| Compound | Symmetry | System | Theory | Result |
|---|---|---|---|---|
| RaMo6O12 | P1, #1 | - | HSE06 | ΔHf -2.00 eV per atom |
| Ba2FeTaO6 | Fm-3m, #225 | (221) surface plane | r²SCAN+U | specific surface energy 1.32 J/m2 |
| FeNi24Ga7 | Pm-3m | (111) surface | r²SCAN | specific surface energy 1.90 J/m2 |
| CaSnSe2 | Cmcm, #63 | - | optB86b-vdW | ΔHf -1.25 eV per atom |